{"compound": "Hf5N2", "space_group": "#166", "method": "r²SCAN", "cell volume per atom [A^3/atom]": 16}
{"compound": "ScZr6N8", "space_group": "Fm-3m", "method": "isotropic Eliashberg theory in r2SCAN", "superconducting transition temperature from isotropic Eliashberg theory [K]": 1.9}
{"compound": "Sc2CS", "space_group": "#166", "method": "r²SCAN", "modulus of rigidity (G) [GPa]": 98, "Young's modulus of elasticity [GPa]": 236}
{"compound": "(001)-oriented InZr2S4 surface", "space_group": "#10", "method": "r2SCAN+rVV10", "surface energy per unit area [J/m^2]": 0.2}
{"compound": "Ho2RuZn3", "space_group": "#166", "method": "r²SCAN", "ΔH_f [eV per atom]": -0.4}
{"compound": "CuMn2(PO4)3", "space_group": "#2", "method": "r²SCAN", "modulus of rigidity (G) [GPa]": 45, "Young's modulus of elasticity [GPa]": 111}
{"compound": "CsAcNb2O7", "space_group": "#123", "method": "Boltzmann equation in the hybrid HSE06", "off-diagonal share of the lattice thermal conductivity at 300 K in an HSE06 BTE calculation [%]": 13.05, "max/min LTC anisotropy at 300 K (DFT-HSE06 + BTE)": 4.93, "lattice thermal conductivity along the least conductive direction at 300 K (BTE, HSE06) [W/(m·K)]": 0.81, "HSE06 mean relative line width of the phonon modes at 300 K from the Peierls-Boltzmann equation [%]": 4.40, "HSE06 lattice thermal conductivity κ_lat at 300 K, averaged over x, y and z [W/(m·K)]": 2.94}
{"compound": "Co2FeO4 (iron cobaltite)", "space_group": "#91", "system": "temperature: 300, grain: 50", "method": "Boltzmann equation in PET-OMat, on a structure that the potential relaxed and DFT didn't", "off-diagonal share of the lattice thermal conductivity at 300 K in an MLIP-based BTE calculation [%]": 1.82, "four-phonon scattering fraction for heat-carrying phonons at 300 K (BTE, MLIP) [%]": 3.3, "κ-weighted median phonon MFP (MLIP, BTE, 300 K) [nm]": 188.6, "κ_L along a at 300 K (MLIP, BTE) [W/(m·K)]": 24.48, "lattice thermal conductivity κ_b at 300 K from BTE calculations with an ML potential [W/(m·K)]": 24.48, "lattice thermal conductivity along [001] at 300 K obtained by solving the BTE with MLIP force constants [W/(m·K)]": 28.12}